Calculations on a Si dangling bond (backed by three N) with P in place of the Si near the interface of Si3N4 on the polar faces of GaN (Si3N4/GaN interface #2 (N-polar, (000-1)), 1.0 Å on the amorphous Si3N4 side) with HISS (remark: one site in one model; a metastable level in HSE06; the same calculation in HSE06 missed its lab check) yield a transition level above valence band of GaN (+1/0) of 1.82 eV. Calculations on H_i near the interface of Al0.25Ga0.75N grown pseudomorphically on GaN(0001) (5.0 Å into the Al0.25Ga0.75N from interface 1, the Ga face, (0001), of GaN against Al0.25Ga0.75N, bonded to 1 Ga + 1 N at charge +1, bonded to 1 Al + 2 Ga at charge -1) with HISS (remark: one site in one model; the same calculation in HSE06 missed its lab check) yield a transition level above valence band of GaN (+1/-1) of 3.30 eV. Calculations on a gallium dangling bond back-bonded to three nitrogen atoms near the interface of SiO2 on polar GaN faces (at a depth of 0.7 Å in GaN, measured from interface 1 between its Ga face (0001) and SiO2) with DFT (r2SCAN) (remark: one site in one model; one charge is only metastable; the same calculation in HSE06 failed its lab check on Si and SiC) yield a transition level above valence band of GaN (0/-1) of 3.07 eV. Calculations on nitrogen vacancy near the Al2O3/GaN(0001) interface (3.5 Å into the GaN from interface 2 (N-face (000-1) GaN against Al2O3), site bonded to 4 Ga) with TASK (remark: one site in one model; a metastable level in HSE06; not converged with the cell's size; the same calculation in HSE06 missed its lab check) yield a transition level above valence band of GaN (+3/+2) of 0.24 eV.